Computed values

formula  symmetry  functional  cell volume per atom [Å^3/atom]
Ta₃MoB₄  Pmm2  r2SCAN  11.0
La₂SnTe₃  P4₂/nmc  HSEsol  30.7
CsMnN₂  Fd3̄m  r2SCAN+rVV10  16.2
RaThBr₆  Cmme  r2SCAN+rVV10  33.8
Hg₂FeWO₆  C2/m  r2SCAN+U  21.9
CuCrCl₄  P1  r2SCAN  24.5
YRe₂Si₂C  P4/mmm  r2SCAN  14.9
Hf₄Pt₅Sn₆  I4̄  PBE  22.0